{"formula": "WCr10", "sg": "C2/m", "case": "+0.5% biaxial strain parallel to (010)", "xc": "r²SCAN", "lattice constant a [Å]": 9.097, "lattice constant b [Å]": 2.863, "lattice constant c [Å]": 10.40, "density [g/cm³]": 8.942, "mean distance to the nearest neighbour [Å]": 2.459, "shortest distance from W to its first shell of neighbours [Å]": 2.533}
{"formula": "NpPd2Ge2", "sg": "I4/mmm", "experiment": "a = 4.252, c = 10.11 Å (ThCr2Si2 type, X-ray powder diffraction)", "xc": "GGA-PBEsol", "lattice constant a [Å]": 4.113, "lattice constant c [Å]": 10.47, "density [g/cm³]": 11.16, "mean distance to the nearest neighbour [Å]": 2.591}
{"formula": "Cd2HgZn2Te5", "sg": "R3m", "xc": "r²SCAN", "lattice constant a [Å]": 4.509, "lattice constant c [Å]": 55.51, "density [g/cm³]": 6.086, "mean distance to the nearest neighbour [Å]": 2.735}
{"formula": "Fe3CoMnNi", "sg": "P4mm", "xc": "GGA-PBEsol", "lattice constant a [Å]": 2.804, "lattice constant c [Å]": 8.400, "density [g/cm³]": 8.552, "mean distance to the nearest neighbour [Å]": 2.416, "shortest distance from Mn to its first shell of neighbours [Å]": 2.395, "longest distance from Mn to its first shell of neighbours [Å]": 2.433}
{"formula": "C5H5NTe3", "sg": "P-1", "case": "at 3 GPa", "xc": "rVV10", "lattice constant a [Å]": 4.191, "lattice constant b [Å]": 6.900, "lattice constant c [Å]": 13.21, "density [g/cm³]": 4.181, "mean distance to the nearest neighbour [Å]": 1.413, "shortest distance from N to its first shell of neighbours [Å]": 1.382}
{"formula": "TaFeTe2", "sg": "P3m1", "case": "120° magnetic spiral", "xc": "rVV10", "lattice constant a [Å]": 4.103, "lattice constant c [Å]": 6.823, "density [g/cm³]": 8.212, "mean distance to the nearest neighbour [Å]": 2.571}
{"formula": "Li2CeN2", "sg": "P-3m1", "experiment": "a = 3.557, c = 5.496 Å", "xc": "r²SCAN", "lattice constant a [Å]": 3.570, "lattice constant c [Å]": 5.431, "density [g/cm³]": 5.042, "mean distance to the nearest neighbour [Å]": 2.116}
{"formula": "HfTaV2C4", "sg": "C2/m", "case": "ε_[100] = +3%, uniaxial", "xc": "r²SCAN", "lattice constant a [Å]": 10.47, "lattice constant b [Å]": 3.069, "lattice constant c [Å]": 5.335, "density [g/cm³]": 10.03, "mean distance to the nearest neighbour [Å]": 2.145, "shortest distance from Hf to its first shell of neighbours [Å]": 2.248}
{"formula": "SbP3", "sg": "R3", "xc": "r²SCAN", "lattice constant a [Å]": 8.446, "lattice constant c [Å]": 4.475, "density [g/cm³]": 3.869, "mean distance to the nearest neighbour [Å]": 2.317}
{"formula": "Ag4Hg2Sn2SOTe6", "sg": "Cm", "xc": "r²SCAN", "lattice constant a [Å]": 12.33, "lattice constant b [Å]": 8.904, "lattice constant c [Å]": 8.906, "density [g/cm³]": 6.398, "mean distance to the nearest neighbour [Å]": 2.536, "β of the conventional cell [°]": 91.08}
{"formula": "Ba4AgAuO6", "sg": "Cmcm", "case": "at 20 GPa", "xc": "r²SCAN", "lattice constant a [Å]": 12.93, "lattice constant b [Å]": 5.416, "lattice constant c [Å]": 10.52, "density [g/cm³]": 8.566, "mean distance to the nearest neighbour [Å]": 2.181}
{"formula": "Gd2Rh3Al", "sg": "R-3m", "xc": "GGA-PBEsol", "lattice constant a [Å]": 5.581, "lattice constant c [Å]": 11.67, "density [g/cm³]": 10.29, "mean distance to the nearest neighbour [Å]": 2.641, "shortest distance from Rh to its first shell of neighbours [Å]": 2.526, "longest distance from Rh to its first shell of neighbours [Å]": 3.175}
{"formula": "Sn2Si4GeC", "sg": "Pm", "case": "at 1.5 GPa", "xc": "r²SCAN", "lattice constant a [Å]": 6.687, "lattice constant b [Å]": 3.877, "lattice constant c [Å]": 6.755, "density [g/cm³]": 4.392, "mean distance to the nearest neighbour [Å]": 2.195, "shortest distance from Si to its first shell of neighbours [Å]": 1.929}
{"formula": "WFe3Si2", "sg": "P4/mmm", "case": "at 3 GPa", "xc": "r²SCAN", "lattice constant a [Å]": 2.709, "lattice constant c [Å]": 8.959, "density [g/cm³]": 10.29, "mean distance to the nearest neighbour [Å]": 2.376, "shortest distance from W to its first shell of neighbours [Å]": 2.620, "longest distance from W to its first shell of neighbours [Å]": 2.709}
{"formula": "C10H8N2S2", "sg": "P2_1/c", "case": "at 1.5 GPa", "xc": "HSE06+D3", "lattice constant a [Å]": 8.059, "lattice constant b [Å]": 6.349, "lattice constant c [Å]": 9.258, "density [g/cm³]": 1.680, "mean distance to the nearest neighbour [Å]": 1.235, "shortest distance from S to its first shell of neighbours [Å]": 1.716}
{"formula": "IrPtNi3Al5", "sg": "P4mm", "xc": "r²SCAN", "lattice constant a [Å]": 2.912, "lattice constant c [Å]": 14.89, "density [g/cm³]": 9.183, "mean distance to the nearest neighbour [Å]": 2.525}